We ran MACE-MPA-0 (machine-learned potential) on rhombohedral V₄IrNi₃ in R3̄m (at 6 GPa) and found that its volume is 13 Å³ per atom.

We ran MACE-MPA-0 (machine-learned potential) on monoclinic NpSi₂ in C2/c and found that its volume is 18 Å³ per atom.

When tetragonal ordered TiTa₀.₅Nb₀.₅NiAl₅ in I4/mmm is calculated with SevenNet-l3i5 (machine-learned potential), the volume is 15 Å³ per atom.

We ran DFT-PBEsol on tetragonal YbFe₂Ge₂ in I4/mmm (spins alternating (001) planes) and found that its volume is 15 Å³ per atom.

We ran PET-OMAD-S (machine-learned potential) on monoclinic ordered Sn₀.₅Si₀.₅Sb₀.₂₅P₀.₂₅As₀.₅ in C2 and found that its volume is 24 Å³ per atom.

When B20 CrGe (at 6 GPa) is calculated with hybrid DFT (HSE06) (remark: doubtful), the volume is 13 Å³ per atom.

When hexagonal Na₂AgAuS₂ in P6̄m2 is calculated with MS0, the volume is 21 Å³ per atom.

When monoclinic Mg₆Te₅Se in C2/m (-3.6% uniaxial strain along [010]) is calculated with WC, the volume is 25 Å³ per atom.